Na6Mg3As4S12 (space group F-43c), without spin polarization | HSE06 | calculated least direct gap: 2.45 eV | density: 1.94 g/cm³
Cu3Hg2Ga3Ge4Te16 (space group P2) | HSE06 | energy of formation: -0.24 eV/atom
Pb4AsP3 (space group P-1) | HSE06 | calculated band gap: 0.83 eV
PaRu3B (space group Pm-3m), (100) surface | r2SCAN | surface energy: 2.36 J/m2
Mo3Te2Se4 (space group C2/c), temperature: 900, bands: hse06, carriers: electrons, doping: 19 | strained cells' levels (r2SCAN, without spin-orbit coupling) | electrons' deformation potential: 1.8 eV
Cr2AlGe3 (space group C2) | r2SCAN | shear modulus: 70 GPa | Young's modulus: 160 GPa
NaTiWCo2As3 (space group P3m1), temperature: 300 | Boltzmann equation in r2SCAN | mean lattice thermal conductivity at 300 K by the Boltzmann equation in r2SCAN: 7.65 W/(m K) | lattice thermal conductivity in r2SCAN at 300 K in the worst direction: 1.26 W/(m K) | ratio of the lattice thermal conductivity in r2SCAN at 300 K in the best direction to that in the worst: 8.6 | mean width of the phonons, as a share of their frequency, in r2SCAN at 300 K: 0.8 % | share of the lattice thermal conductivity that is tunnelling between modes at 300 K by the Boltzmann equation in r2SCAN: 1.32 %
PaSiTe (space group I4/mmm) | r2SCAN+rVV10 | density: 8.88 g/cm³ | energy above competing phases: -1 meV/atom | cohesive energy: 5.52 eV/atom | states at Fermi level: 0.73 per eV per atom
W2MoB3 (space group Cmcm) | vdW-DF-cx | calculated band gap: 0.00 eV
valentinite (antimony trioxide), (1 2 0) face | r2SCAN+rVV10 | surface energy: 0.36 J/m2
BeSnSb2 (space group I-42d) | HSE06 | calculated band gap: 0.56 eV
LaNiSb (space group F-43m) | r2SCAN | energy of formation: -0.94 eV/atom
CrTiVO6 (space group Pc) | r2SCAN+U | calculated least direct gap: 1.48 eV
Sc2NiCu (space group Fm-3m) | r2SCAN+rVV10 | net moment: 0.00 μB/atom
Y4RuS3 (space group Pm-3m) | r2SCAN | volume: 21.7 Å³/atom
Ca3YbVO5 (space group Cm), temperature: 300 | Boltzmann equation in r2SCAN+U (remark: without scattering by spins) | mean lattice thermal conductivity at 300 K by the Boltzmann equation in r2SCAN+U: 9.84 W/(m K) | lattice thermal conductivity in its worst direction at 300 K by the Boltzmann equation in r2SCAN+U: 9.31 W/(m K) | ratio of the best direction's lattice thermal conductivity to the worst's at 300 K by the Boltzmann equation in r2SCAN+U: 1.10
Fe7TaO12 (space group C2/m) | r2SCAN, with independent particles | film's extinction coefficient k at 193 nm: 1.11 | film's refractive index n at 193 nm: 1.75
Lu2Ta3N4 (space group P63/mmc) | r2SCAN | energy of formation: -1.37 eV/atom
BaCaN4 (space group C2/m) | LDA | shear modulus: 36 GPa | Young's modulus: 96 GPa
Na2Mg2Al(PO4)3(0 1 1) surface (space group Iba2) | r2SCAN | surface energy: 1.11 J/m2
La2BiHfO4 (space group P4/mmm) | r2SCAN | width of the clear window above the lowest plasmon: 0.97 eV | width of the hyperbolic range of photon energy: 1.53 eV | chroma C*: 13 | lightness L*: 42 | redness a*: 3 | yellowness b*: -12
CuBe2AlO4 (space group P-3m1), temperature: 300 | HSE06 | lattice thermal conductivity along c at 300 K by the Boltzmann equation in HSE06: 55.56 W/(m K)
ErIrBe4(1 1 1) surface (space group F-43m) | r2SCAN (remark: may be polar) | surface energy: 1.95 J/m2
Cu3AsS3 (space group R3c), temperature: 600, bands: hse06, carriers: electrons, doping: 19 | strained cells' levels (r2SCAN, without spin-orbit coupling) | electrons' deformation potential: 1.2 eV
NiPtO3 (space group P21/c) | HSE06 | calculated band gap: 3.09 eV
DyZnGa (space group P63mc) | phonons alone in r2SCAN, at 300 K | mean free path of electrons at 300 K: 27.6 nm
MgBeSiC2 (space group P3m1) | r2SCAN | volume: 9.5 Å³/atom
BaBe4As3 (space group P4/mmm) | PBEsol | volume: 16.8 Å³/atom
SrAg4Au (space group P-6m2) | r2SCAN | energy of formation: -0.28 eV/atom
Cs4NiVO6 (space group P-1) | r2SCAN+U | shear modulus: 7 GPa | Young's modulus: 19 GPa
CaMgPd2(3 1 1) surface (space group Fm-3m) | r2SCAN | work function: 2.85 eV
Bi3FeO6 (space group Cmc21) | PBEsol+DMFT at 600 K with no U on the anions, paramagnetic, at long wavelengths | long-wave refractive index by DMFT: 2.58